Simulation summary

According to GGA-PBEsol, NiCuIn4 intermetallic [P4/mmm, #123] (using the NiAuIn4 cell parameters) has a N(E) within ~0.2 eV of E_F of 0.387 states/eV per atom.
According to r2SCAN+rVV10, TaPd2 intermetallic [Immm, #71] (-0.75% equibiaxial strain in (100)) has a N(E) within ~0.2 eV of E_F of 0.546 states/eV per atom, an average electron speed at the Fermi level of 5.359 10⁵ m/s, a strain energy of 1.929 meV/atom and a mean in-plane stress (negative in compression) of -2.420 GPa.
At the HSE level, Sc3Si (scandium silicide) [Pm-3m, #221] (using the Sc3Ga cell parameters) shows a N(E) within ~0.2 eV of E_F of 1.554 states/eV per atom and an average electron speed at the Fermi level of 2.852 10⁵ m/s.
According to r²SCAN, IrAg3 intermetallic [Pm-3m, #221] (remark: doubtful) has a N(E) within ~0.2 eV of E_F of 0.740 states/eV per atom and an average electron speed at the Fermi level of 4.669 10⁵ m/s.
At the r2SCAN+rVV10 level, LiAg2Si (lithium silver silicide) [Fm-3m, #225] shows a N(E) within ~0.2 eV of E_F of 0.231 states/eV per atom and an average electron speed at the Fermi level of 11.46 10⁵ m/s.
At the SCAN+rVV10 level, Zr3VO [Pm-3m] shows a N(E) within ~0.2 eV of E_F of 0.719 states/eV per atom.
At the GGA-PBEsol level, Sc2HfCdC (scandium hafnium cadmium carbide) [P4/mmm, #123] (using the Sc2HfInC cell parameters) shows a N(E) within ~0.2 eV of E_F of 0.718 states/eV per atom, an unscreened plasma energy averaged over polarisation directions of 1.778 eV, a ħω_p,ab of 1.653 eV, a Drude plasma frequency for light polarized along c of 2.004 eV, a direction-averaged ρλ of 33.03 10⁻¹⁶ Ω m² and an ab-plane ρ × λ of 33.08 10⁻¹⁶ Ω m².
According to OFR2, MgLaPtGe2 (magnesium lanthanum platinum germanide) [I-4m2, #119] has a N(E) within ~0.2 eV of E_F of 0.257 states/eV per atom.
According to r²SCAN, YGa3Al2 intermetallic [P-3m1, #164] has a N(E) within ~0.2 eV of E_F of 0.196 states/eV per atom, an unscreened plasma energy averaged over polarisation directions of 4.907 eV, a ħω_p,ab of 5.405 eV, a Drude plasma frequency for light polarized along c of 3.716 eV, a direction-averaged ρλ of 21.94 10⁻¹⁶ Ω m² and an ab-plane ρ × λ of 19.02 10⁻¹⁶ Ω m².
According to HSE, Ta2Nb2Pt [Cm] (+3.6% uniaxial strain along [010], other dimensions held) has a N(E) within ~0.2 eV of E_F of 0.624 states/eV per atom, a strain energy of 19.75 meV/atom and a uniaxial stress (tension positive) of 9.894 GPa.
According to HSE, BaPdAlSi2 (barium palladium aluminum silicide) [I4mm, #107] has a N(E) within ~0.2 eV of E_F of 0.288 states/eV per atom, a G_H of 46.32 GPa, a Young's modulus (Voigt–Reuss–Hill average) of 115.6 GPa, a c11 of 142.3 GPa, a c12 of 43.43 GPa and a c13 of 47.25 GPa.
According to r2SCAN+D3(BJ)-ATM, SrPdCuZn intermetallic [R3m, #160] has a N(E) within ~0.2 eV of E_F of 0.397 states/eV per atom and an average electron speed at the Fermi level of 6.959 10⁵ m/s.
According to GGA-PBEsol, Ni3Si (nickel silicide) [Pm-3m, #221] has a N(E) within ~0.2 eV of E_F of 0.554 states/eV per atom, an average electron speed at the Fermi level of 1.508 10⁵ m/s, an unscreened plasma energy averaged over polarisation directions of 1.843 eV and a direction-averaged ρλ of 24.26 10⁻¹⁶ Ω m².
At the GGA-PBEsol level, HfZr2VN4 (hafnium zirconium vanadium nitride) [P2/m, #10] shows a N(E) within ~0.2 eV of E_F of 0.408 states/eV per atom, a DOS spin polarization near E_F of 5.69 % and a max. atomic spin moment m_s of 0.991 Bohr magnetons.
According to HSE06+D3(BJ), In2N (indium nitride) [R-3m, #166] has a N(E) within ~0.2 eV of E_F of 0.212 states/eV per atom.
According to N12, hexagonal VB2 (under uniaxial strain of +3% in the [0001] direction, other dimensions fixed) has a N(E) within ~0.2 eV of E_F of 0.460 states/eV per atom, an average electron speed at the Fermi level of 4.323 10⁵ m/s, a strain energy of 11.35 meV/atom and a uniaxial stress (tension positive) of 15.56 GPa.
According to HSE03, La3CuAl3Si2 [P-62m] has a N(E) within ~0.2 eV of E_F of 0.459 states/eV per atom.
According to HSE, Mo2NiGa [F-43m] (on the lattice of Fe2NiGa) (remark: doubtful: the cells may be in different spin or electronic states, so their differences needn't come from the stated change) has a N(E) within ~0.2 eV of E_F of 0.199 states/eV per atom.
At the GGA-PBEsol level, TaPd6Al [P4/mmm] shows a N(E) within ~0.2 eV of E_F of 0.119 states/eV per atom, a G_H of 99.61 GPa, a Young's modulus (Voigt–Reuss–Hill average) of 258.3 GPa, a c11 of 311.3 GPa, a c12 of 165.7 GPa and a c13 of 162.4 GPa.
According to r²SCAN, Be5Ti intermetallic [P6/mmm, #191] (using the Be5Zr cell parameters) has a N(E) within ~0.2 eV of E_F of 0.326 states/eV per atom.
At the HSE level, La2RuRhGe2 [P-4m2] shows a N(E) within ~0.2 eV of E_F of 0.350 states/eV per atom.
At the LDA level, PbSi3Ge4 [R3m, #160] shows a N(E) within ~0.2 eV of E_F of 0.133 states/eV per atom.
According to HSE, TaIr5 intermetallic [Cmmm, #65] (+1.5% equibiaxial strain in (001)) has a N(E) within ~0.2 eV of E_F of 0.395 states/eV per atom, a strain energy of 12.70 meV/atom and a mean in-plane stress (negative in compression) of 9.117 GPa.
At the optB88-vdW level, TiMoGe (titanium molybdenum germanide) [Pmmn, #59] shows a N(E) within ~0.2 eV of E_F of 0.630 states/eV per atom.
According to optB86b-vdW, SrAg2PbS4 (strontium silver lead sulfide) [I-42m, #121] has a N(E) within ~0.2 eV of E_F of 0.533 states/eV per atom.
At the PBEsol+SOC level, ZrFe5O3 (zirconium iron oxide) [P31m, #157] (using the ZrTi5O3 cell parameters) shows a N(E) within ~0.2 eV of E_F of 0.728 states/eV per atom, a max. atomic spin moment m_s of 2.894 Bohr magnetons and a magnitude of the largest atomic orbital magnetic moment of 0.071 Bohr magnetons.
At the GGA-PBEsol level, SrTi2C2 (strontium titanium carbide) [I4/mmm, #139] (using the SrMn2C2 cell parameters) (remark: doubtful: it relaxed to a cell whose proportions differ from the given one's by over 8%) shows a N(E) within ~0.2 eV of E_F of 0.472 states/eV per atom.
According to HSE, Mo2P3 [P-6m2] has a N(E) within ~0.2 eV of E_F of 0.155 states/eV per atom.
At the MS-PBEl level, MnAgGa intermetallic [P6_3/mmc, #194] shows a N(E) within ~0.2 eV of E_F of 0.467 states/eV per atom, a DOS spin polarization near E_F of -52.51 % and a max. atomic spin moment m_s of 3.756 Bohr magnetons.
According to r2SCAN+SOC, Cu2PbTe3 (copper lead telluride) [Imm2, #44] has a N(E) within ~0.2 eV of E_F of 0.478 states/eV per atom.
At the WC level, AuNi intermetallic [Pm-3m, #221] shows a N(E) within ~0.2 eV of E_F of 1.342 states/eV per atom and an average electron speed at the Fermi level of 2.589 10⁵ m/s.
At the HSE06+D3(BJ) level, Mo2SeTe3 [Pm, #6] (uniaxial strain ε = -1.5% along [100]) shows a N(E) within ~0.2 eV of E_F of 0.160 states/eV per atom, a strain energy of 2.639 meV/atom and a uniaxial stress (tension positive) of -2.385 GPa.